DFT results

r²SCAN+rVV10 gives the etch step (*O)2Si(OH)2 + H2O(g) → (*O)Si(OH)3 + *OH (H2O breaking the Si-O back bond; once the site has reacted with 1 H2O) on low-cristobalite SiO₂(101) with 4.9 NH₂ per square nanometre (simulation box with 1.63 nm² in-plane area) (remark: the surface is metastable, as it has a lower form) a HOMO level of the slab before the etch step (E_vac = 0) of -6.29 eV, a vacuum-referenced lowest unoccupied eigenvalue of the slab prior to the step of -0.76 eV and a change in the slab's outward dipole per simulation cell on going from the unreacted surface to the saddle point of -0.01 e Å.
r²SCAN predicts that Pd_i in a-SiCN:H ([H] = 39 at.%) (net charge 0, mean of the cells) (remark: the glass is a bond-switching model) has a Pd Bader charge, transition-state configuration of migration of -0.06 e, a total spin magnetic moment at the top of the migration barrier of 0.0 μ_B, a NN distance of Pd (migration transition state, TS) of 1.77 angstrom and a host strain energy at the saddle point of the hop of 0.71 eV.
r²SCAN ΔSCF on r²SCAN+rVV10 geometries gives a Cl atom (bonded to Al of the surface; accepting 2 H bonds from O) of reacted SiCl4 (split into Cl3Si (on O) and Cl (on Al)) on α-Al₂O₃ with a hydroxylated (11̄02) facet carrying terminal OH at 4.1 nm⁻² and bridged OH at 4.1 nm⁻² (adsorbed at an areal density of 0.82/nm²) (remark: not checked against measurements; other products may be lower) a Cl 2p3/2 core-electron binding energy shift (ΔCEBE) relative to Cl bound to Si in an isolated SiCl₄ molecule of -2.77 eV, a ΔBE_initial(Cl 2p3/2) vs. Cl bonded to Si in SiCl₄(g) of -1.65 eV and a Cl 2p3/2 BE shift due to final-state effects, referenced to Cl bound to Si in SiCl₄ vapor of -1.12 eV.
r²SCAN + a Boltzmann size-effect model gives Pd3Be (space group Cmcm) ((101) top surface, current along [10-1], single crystal with fully diffuse surfaces) (remark: not checked against measurements; its bulk resistivity comes from a calculation that missed its lab check) a thin-film resistivity at 295 K and 5 nm thickness of 20.4 μΩ cm, a thin-film resistivity at 295 K and 10 nm thickness of 14.3 μΩ cm and a thin-film resistivity at 295 K and 20 nm thickness of 10.9 μΩ cm.
r²SCAN gives S substituting for Ni at the coincidence interface of Si-terminated NiSi2(111) with N-terminated TiN(111) (one solute atom per 0.88 nm², matched at 7:12 surface cells, rotated by 10.9°, TiN strained by -2.8% and -2.8%) (remark: not checked against measurements; an idealized interface, with no sites tried inside the TiN) an impurity segregation energy at the most favourable site with respect to a substitutional lattice site in bulk NiSi₂ (negative = exothermic) of -3.48 eV.
r²SCAN+rVV10 gives a free-standing (101) film of 8 cation layers cut from polar orthorhombic (Pca21) Hf0.5Zr0.5O2 (polar axis c, Hf and Zr in alternate planes, with 3 × (O added as a peroxide) on each face per 37 Å² cell) (remark: not checked against measurements) an average nearest-neighbour bond length in cation plane 1 starting from the polarisation's positive face of 2.140 angstrom, an average nearest-neighbour bond length in cation plane 2 starting from the polarisation's positive face of 2.143 angstrom, an average nearest-neighbour bond length in cation plane 3 starting from the polarisation's positive face of 2.125 angstrom, an average nearest-neighbour bond length in cation plane 4 starting from the polarisation's positive face of 2.112 angstrom, an average nearest-neighbour bond length in cation plane 5 starting from the polarisation's positive face of 2.121 angstrom and an average nearest-neighbour bond length in cation plane 6 starting from the polarisation's positive face of 2.142 angstrom.
LAK on r²SCAN geometries gives an O atom (bonded to 3 In and 1 Zn; 2.89 Å from the defect) at interstitial H (charge -1; as a hydroxyl; nearest metals Zn at 2.4 Å, In at 2.6 Å, In at 2.7 Å, Ga at 2.9 Å and Zn at 2.9 Å) in amorphous phase of In-Ga-Zn-O with 1:1:2 cation stoichiometry (remark: such values missed their lab check; a learned potential made the glass; it may ionize in a larger cell; metals trap two of the electrons, and in HSE06 such forms are almost never as stable as charge +1; includes a lasting rearrangement of the glass) an electric quadrupole coupling constant C_Q of the O-17 nucleus of -1.97 MHz.
DD-PBE0 on HSE06 geometries gives a substitutional S atom paired with a substitutional Pt atom in Si (silicon) (charge +1, spin 1/2, about C1 symmetry, nucleus: Si with 1 Pt at 2.33 Å and 3 Si at 2.34 to 2.41 Å, 2.33 Å from the atom with the most spin) (remark: the isotropic part lacks core polarization) a ²⁹Si isotropic hf coupling (A_xx + A_yy + A_zz)/3 of -32.4 MHz and an anisotropic HF interaction constant b for ²⁹Si (defined by A∥ = a + 2b) of -7.02 MHz.
BEEF-vdW on rev-vdW-DF2 geometries gives an ordered monolayer of the amine C6H7N (R-NH2 → RNH2*, R = phenyl) on uncoated GaN(101̄0) substrate (molecular coverage 2.43 nm⁻², 2 per periodic cell) (remark: not checked against measurements; protons moved, so the layer isn't quite the equation's product) an energy of reaction per attached molecule starting from the unfunctionalised substrate and the gas (negative if downhill) of -2.09 eV.
r²SCAN gives a-In-Ga-Zn-O (In:Ga:Zn = 2:1:3) containing an O_i defect (charge -2, as an oxide ion, with O bonded to Ga at 1.94 Å, Zn at 2.02 Å, Ga at 2.13 Å, In at 2.13 Å) (remark: a learned potential made the glass) a highest harmonic LVM wavenumber of the defect in a rigid host of 560 cm-1 and a net Bader charge of that oxygen atom of -1.33 e.
PBEsol on HSE06 geometries predicts that a Zr-on-Hf substitution paired with an In-on-Hf substitution in monoclinic hafnium oxide (space group P2₁/c) (charge 0, spin 1/2, about C1 symmetry, nucleus: Zr with 7 O at 2.02 to 2.27 Å, part of the defect, 3.87 Å from the atom with the most spin) (remark: the isotropic part is numerically unsure by about 3 MHz; the isotropic part lacks core polarization) has an isotropic component of the ⁹¹Zr hyperfine tensor of 0.46 MHz.
r²SCAN+rVV10 predicts that a P4mm PbTiO₃(001) slab between two SrO-terminated SrRuO₃(001) electrodes held at the same potential (17 cation planes thick, ending in TiO2, cubic perovskite SrRuO3 strained to fit the film, abrupt single-domain model, with Nb in place of all the outermost cations at its top interface, polarized away from the top interface, reached by spontaneous reversal from the opposite polarity) (remark: not checked against measurements; sensitive to the k-mesh; carriers spilled into the film in r2SCAN+rVV10, so barriers and fields reflect a pinned band edge, not the interface) has an electric field across the film thickness (negative when opposing the polarisation) of -1.9 MV/cm.